Computed values

* a-InGaZnO4 (cooling rate 270 K/ps), In atom (neighbours O at 2.06, 2.10, 2.12, 2.14 and 2.21 Å; nearest metal Ga at 3.08 Å; 5.08 Å from the defect) at an O vacancy (charge +1; the missing O was bonded to 1 In, 1 Ga and 2 Zn; nearest metals Ga at 1.7 Å, In at 2.4 Å, Zn at 2.4 Å, Zn at 2.9 Å and Zn at 3.4 Å): r2SCAN (remark: not checked against measurements; a learned potential made the glass; the structure isn't a minimum in HSE06; this method's Ga and In couplings were 30 to 70% too small in two measured radicals; the isotropic part lacks core polarization; this form is never the stable one in HSE06) isotropic ¹¹⁵In hyperfine coupling 66.1 MHz, principal ¹¹⁵In hyperfine value (smallest in size) 64.6 MHz, principal ¹¹⁵In hyperfine value (middle in size) 65.0 MHz, principal ¹¹⁵In hyperfine value (largest in size) 68.8 MHz